Computed values

IrMo (space group Pmma) by DFT-PBEsol -> DOS near EF (about ±0.4 eV) 0.662 states/eV per atom
RuZrSi (space group Cc), neutral vacant Si site (next to 6 Ru and 3 Zr), 36-atom supercell by rMS-RPBEl (remark: doubtful: the average over energy may be far from the value at the Fermi level itself, and can even change the other way) -> DOS near EF (about ±0.4 eV) 0.415 states/eV per atom
LuAuIn (space group P31m), Ga substituting for Au (next to 3 In and 6 Lu), 1 in 9 by HISS -> DOS near EF (about ±0.4 eV) 0.278 states/eV per atom
Y6P3TeSe2 (space group P-1), Cl substituting for P (site 2 of 2), 1 in 9 by DFT-PBEsol -> DOS near EF (about ±0.4 eV) 0.348 states/eV per atom
Co₁₄FeGe (space group P4/mmm), neutral vacant Co site (site 1 of 5), 32-atom supercell by DFT-r2SCAN -> DOS near EF (about ±0.4 eV) 0.802 states/eV per atom, spin polarization near EF -65.53 %, total spin magnetic moment of the cell 54.12 μB, largest on-site spin moment 2.992 μB
BaSbAs2 (space group C2/m), In substituting for Sb, 1 in 8 by DFT-PBEsol -> DOS near EF (about ±0.4 eV) 0.232 states/eV per atom
Ga₃NiPt₄Sr₂ (space group P4̄m2), neutral vacant Ga site (5-fold site), 30-atom supercell by DFT-HSE06 -> DOS near EF (about ±0.4 eV) 0.330 states/eV per atom
Mn2FeB2 (space group P4/mbm) by PBEsol+SOC -> DOS near EF (about ±0.4 eV) 0.828 states/eV per atom, largest on-site spin moment 1.567 μB, largest single-atom μ_orb (magnitude) 0.040 μB